compound	space group	case	functional	result
CoNi6Al	P4/mmm, tetragonal	-	DFT-PBE	density of states within about 0.2 eV of the Fermi level 1.133 states/eV per atom; spin polarisation near the Fermi level -60.79 %; largest spin moment on one atom 1.778 μB
PtCoGeSi	Pm	-	DFT-PBE	density of states within about 0.2 eV of the Fermi level 0.251 states/eV per atom
B2 NiAl	Pm-3m	at 2 GPa	DFT-PBEsol	density of states within about 0.2 eV of the Fermi level 0.402 states/eV per atom; mean Fermi velocity 7.519 10⁵ m/s; Drude plasma energy (mean over directions) 7.313 eV; resistivity times mean free path, ρλ (mean over directions) 7.200 10⁻¹⁶ Ω m²
VNi3Te8	-	two-dimensional (2D) nanosheet, strained +2.25% along both in-plane axes	DFT-PBEsol	density of states within about 0.2 eV of the Fermi level 0.643 states/eV per atom; spin polarisation near the Fermi level 25.90 %; largest spin moment on one atom 1.307 μB; energy relative to the unstrained cell 2.508 meV/atom; mean in-plane stress, positive in tension 0.636 N/m